First-principles data

Q: What does RPBE on rescaled r2SCAN geometries give for a freestanding 0.62-nm-thick (111)-oriented thin film of NiSi₂ (space group Fm-3m) (6 atomic planes, both sides ending in Si 0.78 Å above the adjacent Ni plane as cut, ordered Cl overlayer adsorbed on the upper side at 8 atoms nm⁻², current in the [1-21] direction at 300 K) (remark: not checked against measurements; for the clean film: a slightly lower magnetic state may exist)?
A: The ballistic conductance relative to the clean film along the same crystal direction is 0.980.

Task: estimate the r²SCAN result for a freestanding 1.76-nm-thick (111)-oriented thin film of Rh (space group Fm-3m) (8 layers of atoms, upper face decorated with ordered hydrogen adatoms (8 nm⁻²), J ∥ [10-1], T = 300 K) (remark: not checked against measurements; magnetic here, unlike the bulk, perhaps spuriously; functionals differ widely on its moments; for the clean film: the relaxation wasn't fully converged; for the clean film: its moments are unsure).
Answer: ballistic conductance relative to the clean film along the same crystal direction 0.921